Computed values

Crystal  Symmetry  Method  Result
Bi2Se  P-3m1, trigonal  rev-vdW-DF2  volume per atom 31.8 A^3/atom
Mn4HgO5  I4/m, tetragonal  DFT-PBEsol  electronic density of states near the Fermi level (within about 0.2 eV) 0.365 states/eV per atom; DOS spin polarization near EF 75.87 %; maximum site-projected spin moment 4.298 Bohr magnetons
MoS3  Cmcm  hybrid DFT (HSE06)  calculated band-gap energy 0.00 eV
Co4RuNi  P-6m2, hexagonal  DFT (r2SCAN)  S-wave velocity of the polycrystalline material 3.152 km s⁻¹; elastic Debye temperature θD 468.0 K